{"compound": "Ti2Ta4Nb", "space_group": "No. 2", "method": "r2SCAN meta-GGA", "second-order elastic constant C11 [GPa]": 260, "second-order elastic constant C12 [GPa]": 114, "second-order elastic constant C13 [GPa]": 130, "second-order elastic constant C22 [GPa]": 243, "second-order elastic constant C23 [GPa]": 147, "second-order elastic constant C33 [GPa]": 234}
{"compound": "CoGa2Al", "space_group": "No. 63", "method": "r2SCAN meta-GGA", "second-order elastic constant C11 [GPa]": 121, "second-order elastic constant C12 [GPa]": 93.8, "second-order elastic constant C13 [GPa]": 97.8, "second-order elastic constant C22 [GPa]": 264, "second-order elastic constant C23 [GPa]": 81.7, "second-order elastic constant C33 [GPa]": 184}
{"compound": "VCoPt2", "space_group": "No. 123", "method": "r2SCAN meta-GGA", "second-order elastic constant C11 [GPa]": 333, "second-order elastic constant C12 [GPa]": 186, "second-order elastic constant C13 [GPa]": 145, "second-order elastic constant C33 [GPa]": 348, "second-order elastic constant C44 [GPa]": 148, "second-order elastic constant C66 [GPa]": 190}
{"compound": "Ta2CoIr5", "space_group": "Amm2", "method": "r2SCAN meta-GGA", "second-order elastic constant C44 [GPa]": 175, "second-order elastic constant C55 [GPa]": 147, "second-order elastic constant C66 [GPa]": 155}
{"compound": "C5H6N3Br", "space_group": "No. 2", "method": "r2SCAN+rVV10", "second-order elastic constant C44 [GPa]": 3.9, "second-order elastic constant C55 [GPa]": 4.0, "second-order elastic constant C66 [GPa]": 6.9, "second-order elastic constant C14 [GPa]": 0.2, "second-order elastic constant C15 [GPa]": 0.2, "second-order elastic constant C16 [GPa]": -0.8}
{"compound": "Ba6PdPt2Au", "space_group": "No. 146", "method": "r2SCAN meta-GGA", "second-order elastic constant C11 [GPa]": 36.9, "second-order elastic constant C12 [GPa]": 19.2, "second-order elastic constant C13 [GPa]": 19.3, "second-order elastic constant C33 [GPa]": 39.5, "second-order elastic constant C44 [GPa]": 12.7, "second-order elastic constant C14 [GPa]": -1.0}
{"compound": "ordered GeSe0.875S0.125", "space_group": "No. 2", "method": "r2SCAN+rVV10", "second-order elastic constant C11 [GPa]": 97.2, "second-order elastic constant C12 [GPa]": 17.4, "second-order elastic constant C13 [GPa]": 10.7, "second-order elastic constant C22 [GPa]": 71.5, "second-order elastic constant C23 [GPa]": 9.4, "second-order elastic constant C33 [GPa]": 48.4}
{"compound": "LaBi3Ni4O12", "space_group": "No. 1", "method": "r2SCAN+U", "second-order elastic constant C24 [GPa]": 7.7, "second-order elastic constant C25 [GPa]": 6.4, "second-order elastic constant C26 [GPa]": 6.4, "second-order elastic constant C34 [GPa]": 7.2, "second-order elastic constant C35 [GPa]": 11.4, "second-order elastic constant C36 [GPa]": 15.3}
{"compound": "La5MgCo2", "space_group": "Immm", "method": "r2SCAN meta-GGA", "remark": "elastically unstable", "second-order elastic constant C44 [GPa]": -9.4, "second-order elastic constant C55 [GPa]": 25.5, "second-order elastic constant C66 [GPa]": -11.3}
{"compound": "K2YNb5O15", "space_group": "Cmmm", "method": "r2SCAN meta-GGA", "second-order elastic constant C11 [GPa]": 336, "second-order elastic constant C12 [GPa]": 106, "second-order elastic constant C13 [GPa]": 70.9, "second-order elastic constant C22 [GPa]": 318, "second-order elastic constant C23 [GPa]": 91.1, "second-order elastic constant C33 [GPa]": 404}
{"compound": "VP4O12", "space_group": "P21", "method": "r2SCAN+U", "second-order elastic constant C11 [GPa]": 91.2, "second-order elastic constant C12 [GPa]": 24.3, "second-order elastic constant C13 [GPa]": 22.4, "second-order elastic constant C22 [GPa]": 91.1, "second-order elastic constant C23 [GPa]": 1.9, "second-order elastic constant C33 [GPa]": 35.7}
{"compound": "CuScOTe", "space_group": "P4/nmm", "method": "r2SCAN meta-GGA", "second-order elastic constant C11 [GPa]": 183, "second-order elastic constant C12 [GPa]": 50.0, "second-order elastic constant C13 [GPa]": 50.9, "second-order elastic constant C33 [GPa]": 140, "second-order elastic constant C44 [GPa]": 19.0, "second-order elastic constant C66 [GPa]": 43.7}